First-principles data

crystal; theory; result
C2/c Y2SiO5(10-1) on P-4m2 InGaSb2(100) [zincblende (110)], fit 2; r²SCAN+rVV10 with HSE06 band edges; "VBO (Y2SiO5 − InGaSb2) -3.46 eV; CBO (Y2SiO5 − InGaSb2) 2.99 eV"
Fm-3m K2Se(111) on P-3m1 La2O3(0001); r²SCAN+rVV10 with HSE06 band edges; "VBO (K2Se − La2O3) 1.90 eV; CBO (K2Se − La2O3) -0.416 eV"
P213 ZrOS (110) with a R-3m Ba3Nb2O8 (01-12) overlayer; r²SCAN+rVV10 with HSE06 band edges; "VBO (Ba3Nb2O8 − ZrOS) -2.05 eV; CBO (Ba3Nb2O8 − ZrOS) 0.662 eV"
R-3c Al2O3 (0001) with a Fm-3m LuN (100) overlayer; r²SCAN+rVV10 with HSE06 band edges; "VBO (LuN − Al2O3) 3.75 eV; CBO (LuN − Al2O3) -3.38 eV"